Computed values

crystal & space group & system & method & remark & result \\
\hline
MgHg$_{4}$Te$_{5}$ & I$\bar{4}$m2 & - & HSE06 & - & volume 35.0 Å³ per atom \\
LiGe$_{2}$N$_{3}$ & Cmc2$_{1}$ & reaction: release_N2 & the RPA on a reaction (on r2SCAN's orbitals) & - & energy to give off N2 by the RPA 1.20 eV per molecule \\
Pd$_{4}$Te$_{3}$I$_{4}$ & P$\bar{1}$ & - & HSE06+D3 & - & net magnetic moment 0.00 μB per atom \\
alpha-pentatantalum trisilicide & I4/mcm & - & r2SCAN & - & mean energy of a set of vacancies 2.09 eV \\
Ba$_{15}$PbZr$_{4}$Ti$_{12}$O$_{48}$ & Cm & spin-restricted & HSE06 & - & volume 13.3 Å³ per atom \\
Sn$_{3}$Se$_{4}$ & Pbam & (100) surface & r2SCAN & - & surface energy 0.10 J/m² \\
Co$_{3}$Te$_{8}$ & R$\bar{3}$ & (10$\bar{1}$1) surface & r2SCAN & on the first side of (10−11), next to Co and Te & energy of H2's fragments side by side in r2SCAN 0.52 eV \\
Sr3Sc2O6 & R-3c & - & HSE06 & - & calculated least direct gap 5.31 eV; calculated band gap with spin-orbit coupling 5.21 eV \\
Hf$_{5}$C$_{4}$O & C2/m & (101) surface & r2SCAN & - & surface energy 1.84 J/m² \\
Ba$_{7}$VW$_{8}$O$_{32}$ & P1 & (1$\bar{1}$1) surface & r2SCAN & - & surface energy 0.50 J/m² \\
Ta6Nb5Rh & Immm & - & r2SCAN & - & surface energy of the lowest termination of the easiest face 2.17 J/m²; work function of the lowest termination of the easiest face 4.62 eV \\
Ti3W13 & Pm-3m & (210) surface & r2SCAN & - & surface energy 3.60 J/m² \\
NaSrHfSbO$_{6}$ & F$\bar{4}$3m & - & r2SCAN & - & electronic permittivity by r2SCAN 3.73 \\
Sr$_{2}$RhZn & P2$_{1}$/m & neutral Zn vacancy, under zinc-rich conditions & r2SCAN & - & formation energy 1.09 eV \\
CaLa$_{2}$TiO$_{6}$ & P2$_{1}$/c & - & HSE06 & - & volume 13.5 Å³ per atom \\
ScGaO3 & C2/m & - & G0W0 from r2SCAN & - & calculated band gap by G0W0 6.05 eV \\